Computed values

We ran r2SCAN meta-GGA on interfacial Ag at coincident Mo(001)/TiN(001) (one solute per 0.79 nm² of interface, lattice-matched at 8:9 surface cells with a 45° twist, mismatch strain of -0.7% and -0.7% taken up by TiN) (remark: not checked against measurements; an idealized interface, with no sites tried inside the TiN) and found that its solute segregation energy to the lowest-energy site from a substitutional site in bulk Mo (negative if bound) is -2.30 eV.

When HfO2:(Sc,F) in the polar Pca2₁ phase, 6.25% cation-site Sc and 3.12% anion-site F (stress-free, one Hf30Sc2O62F2 SQS, most favourable unconstrained ferroelectric reversal path identified in a cell of 32 f.u.) is calculated with HSE06 on r2SCAN+rVV10 geometries (remark: not checked against measurements), the ferroelectric switching energy barrier is 61.4 meV per formula unit.

We ran B2GP-PLYP-D3(BJ)//ωB97X-D3(BJ) on the fragmentation of an isolated GaBr3(CO) molecule into GaBr3⁻ and CO upon electron attachment (remark: not checked against measurements) and found that its 0 K thermochemical threshold energy is -1.68 eV.

When a titanium interstitial (Ti_{i}) in indium aluminum nitride (InAl7N8) in No. 8 (atomically ordered alloy) is calculated with r2SCAN with HSE06 band edges (remark: a lower state may be missing; less sure for a partly filled d or f shell; the host's gap may be too narrow), the ε(2+/+) − Ev is 3.72 eV and the Ec − ε(2+/+) is 0.81 eV.

We ran LAK on r2SCAN geometries on an O atom (bonded to 2 In and 1 Zn; 3.15 Å from the defect) at an O vacancy (charge +2; the missing O was bonded to 3 Ga; nearest metals Ga at 2.5 Å, Ga at 2.6 Å, Ga at 2.8 Å, Zn at 3.5 Å and Ga at 3.6 Å) in amorphous multicomponent oxide with In, Ga and Zn cations in a mole ratio of 1:2:1 (remark: such values missed their lab check; a learned potential made the glass; includes a lasting rearrangement of the glass) and found that its NQCC C_Q for ¹⁷O is 4.80 MHz.

We ran RPBE ΔSCF on r2SCAN+rVV10 geometries on an N atom (in C6H16NSi; bonded to 2 C and Si, and to Si of the surface) of reacted SiH3(NiPr2) (split into C6H16NSi (on Co and Si) and H (on Co and Si)) on (111)-oriented CoSi2 with a bare surface ending in the atomic planes Si, Co, Si (adsorbate coverage of 0.91 per nm²) (remark: not checked against measurements; other products may be lower) and found that its N 1s core-level shift (CLS) referenced to N coordinated by 2 C and Si in gas-phase SiH3(NiPr2), aligned to the vacuum level by adding the adsorbate-free surface's work function is -0.12 eV.

We ran r2SCAN+rVV10//rev-vdW-DF2 on CNH* → CN* + H* on the Si-terminated NbSi2(10-12) surface (remark: not checked against measurements) and found that its ΔE_rxn (species adsorbed separately) is 0.27 eV.

When iridium on a lattice site (IrGe) in diamond-cubic Ge in No. 227 (M_tot = 0 μ_B at q = +1, M_tot = 1 μ_B at q = 0) is calculated with HSE06 hybrid DFT (remark: such energies were too low in their lab check), the vertical optical emission energy, conduction band to defect, charge +1 before capture is 0.42 eV, the vertical absorption energy for exciting an electron from the defect at charge 0 to the conduction band is 0.58 eV, the Eem^vert (h⁺ capture, initial q = 0) is 0.21 eV and the vertical photoionization energy for hole emission from charge state +1 is 0.37 eV.

When heavily hydrogen-doped SnO2 (P42/mnm) with 1.56% oxygen-site substitution (8.6×10²⁰ cm⁻³) (periodic dopants in charge state q = 0, undoped lattice parameters from r2SCAN, w/o SOC) is calculated with LAK on r2SCAN geometries (remark: the same calculation in HSE06 missed its lab check), the cc component of the optical mass tensor for undoped host bands rigidly filled to the same electron density is 0.335 mₑ and the rigid-band optical mass m*_opt perpendicular to c of the undoped crystal at matched electron density is 0.409 mₑ.

When V_{Al}-mediated Ga_{Al} diffusion in w-AlN (path: the lowest for long-range travel within one plane, charge -3) is calculated with r2SCAN meta-GGA (remark: a rival form or path lies close; not checked against measurements), the activation volume for migration (positive when the barrier increases with pressure) is -2.7 Å³, the biaxial strain sensitivity of the activation energy for migration, (001) plane, tension positive is 114 meV/%, the minimum strain derivative of the migration barrier over orientations, uniaxial stress along [100] (tensile strain positive) is -14 meV/% and the maximum strain derivative of the migration barrier over orientations, uniaxial stress along [100] (tensile strain positive) is 147 meV/%.

When 9R Li is calculated with r2SCAN meta-GGA (remark: not checked against measurements), the Fermi surface area (both spin channels included) is 31.2 Å⁻², the ⟨vF⟩ is 9.16 ×10⁵ m/s and the DOS at EF is 0.472 states/(eV atom).

When a 4-layer stack of H-MoTe2 in AbA CaC AcA CbC stacking (stacking listed bottom to top, anions in uppercase) is calculated with optB86b-vdW (remark: not checked against measurements), the lattice constant set equal to that of the freestanding monolayer is 3.518 Å, the interlayer binding energy Eb per interface is 25.29 meV/Å^2, the electrostatic potential difference (vacuum above minus vacuum below) is 0.0 mV and the 2D polarization Pz (+z upward, normal to the layers) is 0.000 pC/m.

We ran HSE06 on r2SCAN geometries on an O atom (bonded to 2 In, 1 Ga and 1 Zn; 3.83 Å from the defect) at interstitial H (charge -1; as H on metal; nearest metals Zn at 1.6 Å, Zn at 1.7 Å, Zn at 2.9 Å, Zn at 3.1 Å and In at 3.3 Å) in InGaZnO4 in a low-density amorphous state at 5.53 g/cm³ (remark: such values missed their lab check; a learned potential made the glass; usually not the lowest form at this charge) and found that its NQCC C_Q for ¹⁷O is 3.61 MHz.

When gaseous ZrBr3 (name: zirconium tribromide) is calculated with ωB97X-D3(BJ), the Zr(center)–Br(ligand) distance is 2.470 Å and the angle Br-Zr-Br is 120 °.

We ran HSE06 on r2SCAN geometries on an O atom (neighbours Ga at 1.83 Å (which has 3 O), Ga at 1.85 Å (4 O), Ga at 1.85 Å (4 O); 3.69 Å from the defect) at an O vacancy holding one H (charge 0; as H on metal; the missing O was bonded to 3 Ga; nearest metals Ga at 1.7 Å, Ga at 1.8 Å, Ga at 2.4 Å, Ga at 3.0 Å and Ga at 3.2 Å) in a-Ga2O3 (remark: a learned potential made the glass; this form is never the stable one in HSE06) and found that its local s spin magnetization inside the PAW sphere is 0.006 electrons and its p-electron spin moment of the atom within its PAW sphere is 0.074 electrons.

When the gas-phase reaction Rh(Me-amd)(cod) + H2 → RhH(cod) + HMe-amd (Me-amd: N,N'-dimethylacetamidinato, cod: 1,5-cyclooctadiene) is calculated with ωB97M(2)//PBE0-D3(BJ) (remark: not checked against measurements), the heat of reaction at 298 K (ΔH, negative if exothermic) is 156.0 kJ/mol.